Calculated properties

When an O atom (bonded to 3 In and 1 Zn; 3.63 Å from the defect) at interstitial H (charge +1; as a hydroxyl; nearest metals Zn at 2.6 Å, Zn at 2.6 Å, In at 2.8 Å, In at 2.9 Å and Ga at 3.2 Å) in amorphous InGaZnO₄ with a low mass density of 5.24 g cm⁻³ is calculated with HSE06 on r²SCAN geometries (remark: such values missed their lab check; a learned potential made the glass), the ¹⁷O quadrupolar coupling constant C_Q is 2.64 MHz.